Simulation summary

## amorphous La2Hf2O7, reaction Hf-O + H2 → Hf-H + H-O of one molecule with one Hf-O bond, at the bond with the lowest transition state found
PBE0-D3(BJ) on r²SCAN+rVV10 geometries results
remark: barely checked against measurements; a learned potential made the glass; probably about 0.2 eV too low, to judge by coupled cluster on molecules; the search is unsure in glasses with a metal; the molecule may have easier ways to react
E$_{act}$ with respect to the molecule's most favorable state next to the bond: 0.14 eV

## the gas-phase addition MoOCl4 + H2S → Mo(OH)(SH)Cl4
r²SCAN-D4//ωB97X-D3(BJ) results
remark: not checked against measurements
H(products) − H(reactants) at 298 K: 64.5 kJ mol⁻¹